Simulation summary

crystal  space group  system  method  remark  result
C2/m β-Ga2O3 as a free-standing (100) film of 6 cation layers  -  indexed on a 12.2 × 3.0 × 5.8 Å cell, 2×1 cell, bare, doped with 1 Si for Ga and 1 N for O per 35 Å² cell, dopants in the second cation layer  r2SCAN+rVV10  this method missed its lab check  silicon segregation energy ΔE_seg (zero at the film center, negative = more stable) -0.144 eV per Si
ScF3(100) at its fivefold site  -  reaction Sc(NH2)3* → Sc vacancy + Sc(NH2)3(g) at a top Sc atom (originally bonded to 5 F), surface unit cell of 1.62 nm²  ωB97M-V//r2SCAN+rVV10  not checked against measurements; a state may be metastable; includes a rearrangement of the surface; the vacancy's form may be peculiar to r2SCAN+rVV10  desorption energy of the etching product 5.86 eV
a-HfO2/a-In2O3 stack  -  In atom (bonded to 5 O at 2.08 to 2.19 Å; 2.3 Å from the defect's centre; 1.3 Å into the amorphous In2O3 from the interface) at an O vacancy (charge +2; 2.6 Å into the amorphous In2O3 from the interface) in a stack  PBEsol ΔSCF on HSE06 geometries  atoms' shifts narrowly missed their lab check; one small model of the interface; includes a wider rearrangement of the stack  In 3d chemical shift from the average binding energy in the bulk-like region of the amorphous In2O3 in the absence of the defect 0.38 eV; initial-state contribution to the In 3d core-level shift relative to the mean line position inside defect-free amorphous In2O3 0.38 eV; final-state term in ΔE_B(In 3d), taking the interior mean of the defect-free amorphous In2O3 as zero 0.00 eV
zinc-blende AlAs  -  Sn–vacancy defect pair (SnAl–VAl), in the lowest-energy configuration along its migration path  DFT (r2SCAN)  a rival form or path lies close; not checked against measurements  relaxation volume of the defect with charge -2, electron chemical potential at the VBM -1.9 Å^3; trace of the relaxation volume tensor for q = -2, E_F at the CBM 4.4 Å^3
Al3Cu2  P-3m1  freestanding [2-1-10]-oriented nanowire, 1.06 nm in diameter,, Al15Cu10 per period, 25 atoms in total  PBEsol on rescaled r2SCAN geometries  this method missed its lab check on elements' work functions; run without spin, though it may be magnetic  Φ 4.31 eV
H/Ge(110) at a coverage of one H on every top-layer Ge atom  -  etch step (*Ge)(*GeH)2GeH + HCl(g) → (*GeH)2GeHCl + *GeH (HCl breaking the Ge-Ge back bond), 1.36 nm² supercell  HSE06-D3(BJ)//r2SCAN+rVV10 with a ωB97M-V cluster correction  r2SCAN+rVV10 missed its lab check on barriers  activation energy from the adsorbed state 2.28 eV; TS energy relative to isolated reactants 2.14 eV; ΔE‡_rev 2.19 eV; overall energy barrier (largest rise from any state to a later one) 2.28 eV
RuAl/Hf0.5Zr0.5O2/RuAl capacitor (polar Pca2_1 (001) film, (110) electrodes, short-circuited)  -  8 cation planes, ordered alloy, CsCl-type RuAl matched to film, abrupt, single domain, P from cubic fluorite, F added at 1/2 per outermost cation at the top interface, polarized toward the top interface  TASK on r2SCAN+rVV10 geometries  the same calculation in HSE06 missed its lab check  E_C − E_F at the interface that the polarisation points away from 2.04 eV; n-type SBH (polarization into the interface) 2.56 eV; hole Schottky barrier height with polarization pointing away from the interface 3.29 eV; hole SBH at the interface on the head side of the polarization vector 2.77 eV
In2O3  Ia-3  cubic bixbyite, relaxed uniaxial tension in the [110] direction  DFT (r2SCAN)  -  tensile Cauchy stress σ at a strain of 1% 1.70 GPa; tensile Cauchy stress σ at a strain of 2.5% 4.09 GPa; tensile Cauchy stress σ at a strain of 5% 7.75 GPa; tensile Cauchy stress σ at a strain of 7.5% 10.9 GPa; tensile Cauchy stress σ at a strain of 10% 13.6 GPa; tensile Cauchy stress σ at a strain of 12.5% 15.6 GPa
Mo atom inserted into amorphous SrTiO3  -  q = +1, E_F = E_g/2 above the VBM, average of the lowest-energy sites of all cells  HSE06 on r2SCAN geometries  not checked against measurements; a learned potential made the glass  solution energy relative to a free molybdenum atom -3.65 eV
N2O(ads) → NO(ads) + N(ads) on Ir(111) with 1.9 nm⁻² of preadsorbed hexafluoroacetylacetonate  -  1.61 nm² cell, hfac: hexafluoroacetylacetonate  harmonic transition-state theory on RPBE//rev-vdW-DF2  the barrier may be far too high, as the top wasn't joined to the reactant; no saddle, as the path falls straight to the products  log10 k_b (s⁻¹ per site, unit coverages) at 300 °C 0.1; log10(s_r) at 300 °C, with s_r the reactive sticking coefficient without blocking by the layer -11.9
m-HfO2(001), bare and reconstructed, then with O replaced by 2 Cl at 5.7 per nm²  -  recoil ejection of HfCl from the surface, outward-normal kick to the whole HfCl group, 2 Hf-O and 3 Hf-Cl bonds to the surface, Hf 2.26 Å below the highest atom, 1.06 nm² cell, 0 K  RPBE on r2SCAN geometries  not checked against measurements  single-point removal energy of neutral HfCl with no geometry optimization 15.64 eV
amorphous Ga-Zn oxide (Ga:Zn = 5:1)  -  Ga atom (neighbours O at 1.81, 1.82, 1.82 and 1.93 Å; nearest metal Ga at 2.87 Å; 3.09 Å from the defect) at an O vacancy with one H 2.2 Å away (charge 0; as H on metal; the missing O was bonded to 2 Ga and 1 Zn; the metals nearest to the vacant site are Ga at 1.8 Å, Ga at 2.0 Å, Zn at 2.4 Å, Ga at 3.1 Å and Ga at 3.1 Å)  HSE06 on r2SCAN geometries  a learned potential made the glass; this form is never the stable one in HSE06  atomic s spin population ρ_s in the PAW sphere -0.002 electrons; p component of the local spin magnetization in the PAW sphere -0.003 electrons; n_d↑ − n_d↓ in the atom's PAW sphere 0.000 electrons
OH-terminated amorphous InGaZnO4 (6.9 OH nm⁻²)  -  band of the antisymmetric Al-C stretch of CH3 bonded to Al (mixed with the skeletal bend at Al bonded to two C and two O; one mode per cell) at the reacting site before the step O-H* + O-AlMe2* → (O)2AlMe* + CH4 (earlier: AlMe3 monomer binds at O-H and loses Me as CH4), 1.2 nm² supercell  r2SCAN+rVV10  not checked against measurements; one small patch, and a learned potential made the glass; noisy force constants  infrared intensity per cell for polarization perpendicular to the surface 5.0 km/mol
(101)-oriented α-cristobalite SiO2 with 4.9 × 10¹⁴ surface Cl atoms/cm²  -  O atom (in O3; bonded to O, and to Cl of the surface) of reacted O3 (turned into ClO3 (with Cl from the slab, on Si)), surface coverage 0.61 nm⁻²  PBEsol ΔSCF on r2SCAN+rVV10 geometries  its lab check passed, but had no case like this; other products may be lower; less sure, as electrons probably drifted into a level that the hole pulls down  O 1s BE (vs. E_vac of the adsorbate-free surface, one-point calibration to experiment) 541.19 eV; ΔE_B(O 1s) relative to the substrate line 2.79 eV
interstitial hydrogen in amorphous indium gallium tin oxide (In:Ga:Sn = 4:1:1)  -  sample #2 (155 atoms), Fermi level at the CBM, relative to ½H2  DFT (r2SCAN)  a learned potential made the glass; the activation energy is too high, to judge by measurements on In-Ga-Zn oxides  E_f + E_m (lowest formation energy, long-range migration barrier), q = +1 -0.38 eV
cubic Y2O3  Ia-3  Hf on Y's site next to Hf on Y's site, charge 0, on the Y site with 6 O at 2.25 to 2.33 Å, atom: Hf with 5 O at 2.06 to 2.34 Å, part of the defect  r2SCAN ΔSCF  such values missed their lab check, which had only other elements; the frozen core may make Hf's shifts 10 to 20% too large  Hf 4f core-level binding energy shift relative to substitutional Hf on the Y site in charge state +1 -1.55 eV; initial-state contribution to the Hf 4f core-level shift relative to substitutional Hf on the Y site in charge state +1 -0.96 eV; final-state relaxation contribution to the Hf 4f BE shift (reference: Hf on the Y sublattice at charge +1) -0.59 eV
decomposition of adsorbed Mo(C6H6)2 to adsorbed Mo(C6H6) and C6H6 over the Mo/N-terminated (001) surface of β-Mo2N  -  -  rev-vdW-DF2  this method puts whole depositions too far uphill; an adsorbed state has a lower form, perhaps behind a barrier  energy change of the surface reaction, each species adsorbed on its own -2.69 eV
amorphous In-Zn oxide (In:Zn = 2:1)  -  In atom (with a share of the trapped electrons; neighbours O at 2.12, 2.19, 2.19, 2.32 and 2.34 Å; nearest metal In at 2.87 Å; 2.07 Å from the defect) at an O vacancy holding one H (charge -1; as H on metal; the missing O was bonded to 3 In; nearest metals In at 1.8 Å, In at 2.1 Å, In at 2.7 Å, In at 3.5 Å and In at 3.6 Å)  DFT (r2SCAN)  such values missed their lab check, which had only other elements; a learned potential made the glass; it may ionize in a larger cell; metals trap two of the electrons, and in HSE06 such forms are almost never as stable as charge +1  C_Q (e²qQ/h) of ¹¹⁵In 164 MHz; η (EFG) 0.64
H-terminated diamond(110)  -  neutral As atom on C's site, surface cell area 1.07 nm²  r2SCAN+rVV10  a carrier lies partly on the slab's underside; includes a rearrangement of the surface  Bader charge of the As atom in the top atomic layer 0.84 e
single Sn interstitial in silicon-rich amorphous SiN:H with 13% H content  -  lowest-energy site per supercell, averaged over supercells  PBEsol on r2SCAN geometries  not checked against measurements; the glass is a bond-switching model; charge or spin leaves the guest in some cells; a charge between them is left out, as it didn't stay on the guest; inside a band  (2+/4+) CTL above the VBM -0.74 eV
amorphous Ga-Zn oxide (Ga:Zn = 1:1)  -  Ga atom (neighbours O at 1.81, 1.88, 1.90 and 2.25 Å; H at 1.66 Å; nearest metal Zn at 2.75 Å; 1.66 Å from the defect) at an O vacancy holding one H (charge -1; as H on metal; the missing O was bonded to 2 Ga and 1 Zn; nearest metals Zn at 1.7 Å, Ga at 1.9 Å, Zn at 2.5 Å, Zn at 3.0 Å and Ga at 3.1 Å)  LAK on r2SCAN geometries  such values missed their lab check; a learned potential made the glass; metals trap two of the electrons; includes a lasting rearrangement of the glass  nuclear quadrupole coupling constant C_Q of ⁷¹Ga -17.9 MHz; η (EFG) 0.13
reaction Al(N(CH3)2)(dmap)* → Al(dmap)* + N(CH3)2* on Al-terminated Ni2Al3(10-11)  -  dmap: 1-dimethylamino-2-propoxide  harmonic transition-state theory on r2SCAN+rVV10//rev-vdW-DF2  the same calculation in rev-vdW-DF2 missed its lab check on barriers  log10(k_1/s⁻¹), forward step, T = 200 °C 0.9; log10(k_1/s⁻¹), forward step, T = 300 °C 3.1; log10(k_1/s⁻¹), forward step, T = 400 °C 4.7; log10 k_b (s⁻¹ per site, unit coverages) at 300 °C 3.4
amorphous In-Ga oxide (In:Ga = 1:5)  -  Ga atom (bonded to 5 O; 2.95 Å from the defect) at an O vacancy holding two H (charge +2; as one H on metal and a hydroxyl; the missing O was bonded to 1 In and 2 Ga; nearest metals Ga at 1.8 Å, Ga at 1.9 Å, In at 2.5 Å, Ga at 3.2 Å and Ga at 3.6 Å)  DFT (r2SCAN)  not checked against measurements; a learned potential made the glass; without the cell's charged background, about 0.2 eV higher per unit of positive charge; with the core hole its sign may differ  Ga 1s binding energy shift in the initial-state approximation, relative to the Ga mean in the pristine film -0.26 eV; defect-induced initial-state shift in the Ga 1s binding energy of the same atom 0.22 eV
Si(001) with an overlayer of Si2N2O  -  O atom (bonded to 3 Si at 1.77 to 1.87 Å; 0.7 Å from the defect's centre; 3.2 Å into the amorphous Si2N2O from the interface) at an N vacancy (charge +1; 2.7 Å into the amorphous Si2N2O from the interface) in a stack  r2SCAN ΔSCF on HSE06 geometries  atoms' shifts narrowly missed their lab check; one small model of the interface; atoms move off their sites  O 1s chemical shift from the average binding energy in the bulk-like region of the amorphous Si2N2O in the absence of the defect 1.96 eV
As-site-doped GaAs (F-43m) with 6.9×10²⁰ Sb atoms per cm³ (3.12% of that sublattice)  -  neutral dopants on a regular lattice, r2SCAN cell of the dopant-free crystal, SOC off  DFT (r2SCAN)  not checked against measurements  free-carrier-to-dopant ratio n_free/N_dop (carriers in host bands) 0.00
HfO4Si  I41/amd  B–N defect pair (BSi–NO), energetically preferred configuration in each charge state  hybrid DFT (HSE06)  the pair may not be bound; not checked against measurements  change in charged-state formation energy at E_F = VBM, q = -2, hydrostatic ΔV/V = -1.5% -48 meV; change in charged-state formation energy at E_F = VBM, q = -2, hydrostatic ΔV/V = +1.5% 31 meV; E_form(ε_biax = -2%) − E_form(ε_biax = 0), (001) plane, q = -2, E_F = E_V -112 meV; E_form(ε_biax = +2%) − E_form(ε_biax = 0), (001) plane, q = -2, E_F = E_V -4 meV; formation enthalpy change of the defect in charge state -2 with uniaxial loading along [100] to -1% strain, preferred orientation, Fermi energy at the valence-band edge -24 meV; formation enthalpy change of the defect in charge state -2 with uniaxial loading along [100] to +1% strain, preferred orientation, Fermi energy at the valence-band edge 2 meV
W–N bond cleavage in WO2(OH)-NHWO2OH (a cluster model of an oxidized tungsten nitride surface) by H3PO4 in aqueous solution  -  1 M etchant, 3 more waters treated explicitly, bond from the metal to the incoming group forms first  PBE0-D3(BJ)/SMD//B3LYP-D4  this method missed its lab check; the vibrations don't confirm a saddle; includes the metal's uptake of water; the metal may hold too few waters; forms with a further bridge, which can be much lower, were left out  Gibbs free energy change from the isolated reactants to transition state 3 (tungsten–nitrogen bond scission) at 25 °C -23.2 kJ mol⁻¹
monoclinic O2Zr  P21/c  Al–N defect pair (AlZr–NO), charge +1, spin 1/2, on the O site with 3 Zr at a mean 2.09 Å, about C1 symmetry, nucleus: O with 3 Zr at 2.11 to 2.23 Å and 1 Al at 2.41 Å, 2.7 Å from the atom with the most spin  r2SCAN on HSE06 geometries  this charge is never the stable one  nuclear quadrupole coupling constant of ¹⁷O -0.32 MHz; integrated spin magnetization in the atom's Voronoi volume 0.024 electrons
IrSi  Pnma  Mn diffusing by the vacancy mechanism, substitutional on the Ir site, paired with an Ir vacancy, b < a < c setting  RPBE on r2SCAN geometries  not checked against measurements; activation energies built on it missed their lab check  migration energy along [010] 2.43 eV; upper bound on the migration barrier for three-dimensional diffusion 2.75 eV; E_saddle,max (solute hops) − E_min (solute–vacancy pair) 2.43 eV
C_i near the SiO2/4H-SiC(1-100) interface  -  5.7 Å into the amorphous SiO2 from interface 1, bonded to 1 O + 1 Si at charge +2, bonded to 1 O + 2 Si at charge -2, Fermi level at the VBM of 4H-SiC, against graphite  DFT (r2SCAN)  one site in one model; includes a wider rearrangement of the stack; its depth differs with its charge; not checked against measurements  formation energy, charge state +2 4.11 eV
third transition state in the aqueous oxidation of the Si-Si bond of SiHF2-SiH3 (a cluster model of silicon) by H2O2 with F⁻  -  3 further explicit waters, etchant at 1 mol/L, its parts already together, multistep oxidation; at this point: Si-O forms, Si-Si breaks, O-O breaks and 3 H transfers  ωB97M-V/SMD//B3LYP-D4  -  Wiberg bond order between the central Si and the leaving Si 0.69; IAO charge on the central Si atom 1.45 e; IAO partial charge of the leaving silicon atom 0.26 e
a-GaZnO (Ga:Zn = 1:5)  -  Zn atom (bonded to 4 O at 1.91 to 2.04 Å), pristine structure from quench run 4  LAK on r2SCAN geometries  such values missed their lab check; a learned potential made the glass  nuclear quadrupole coupling constant C_Q of ⁶⁷Zn 22.8 MHz